Within r²SCAN ΔSCF, the La(Zr)–C(O) complex in HfZrO4 in #7 (polar orthorhombic phase, Hf and Zr in alternate (001) planes, charge -1, on the O site with 2 Hf at 2.13 to 2.25 Å and 2 Zr at 2.13 to 2.26 Å, atom: Zr with 6 O at 2.04 to 2.30 Å and 1 C at 2.13 Å, 2.1 Å from the defect) (remark: such values missed their lab check, which had only other elements) is found to have a Zr 3d core-level shift (CLS) referenced to the ideal bulk crystal of -1.22 eV, an initial-state Zr 3d binding-energy shift with respect to the pristine crystal of -0.93 eV and a final-state contribution to the Zr 3d core-level shift relative to the perfect crystal of -0.29 eV.
A Zr atom (bonded to 1 H at 1.94 Å and 6 O at 2.13 to 2.67 Å; bonded to the added H; 5.5 Å into the amorphous Hf0.5Zr0.5O2 from the interface) at interstitial H (charge -2; spin moment 1 μB; 4.5 Å into the amorphous Hf0.5Zr0.5O2 from the interface) in a stack of amorphous Hf0.5Zr0.5O2 on an amorphous SiO2 substrate was studied in PBEsol ΔSCF on HSE06 geometries (remark: atoms' shifts narrowly missed their lab check; one small model of the interface; the mean of any spin-split line; includes a wider rearrangement of the stack), where its Zr 3d CLS vs. the same atom with the defect absent equals -1.33 eV.
Within HSE06 ΔSCF on r²SCAN geometries, Zr on Al's site next to interstitial N in wurtzite AlN in P63mc (charge 0, atom: Zr with 6 N at 2.05 to 2.83 Å, part of the defect) (remark: such values missed their lab check, which had only other elements) is found to have a Zr 3d core-level shift with respect to Zr_Al in the +1 charge state of -1.20 eV.